DFT results

## Al3MgPd4Sr2 [P-4m2]
DFT-r2SCAN results
unscreened free-electron (Drude) plasma energy: 4.93 eV
lowest unscreened intraband plasma energy over electric-field directions: 4.08 eV
lowest volume plasmon energy E_p: 11.46 eV
−ε_1/ε_2 at 633 nm: 1.2
solar energy absorption of an opaque layer: 27 %
luminous transmittance of a 10 nm thick film: 41 %

## CrFe2NPt [P4/mmm]
DFT-r2SCAN results
unscreened free-electron (Drude) plasma energy: 3.38 eV
lowest unscreened intraband plasma energy over electric-field directions: 2.97 eV
lowest volume plasmon energy E_p: 20.70 eV
−ε_1/ε_2 at 633 nm: 0.24
solar energy absorption of an opaque layer: 41 %
luminous transmittance of a 10 nm thick film: 24 %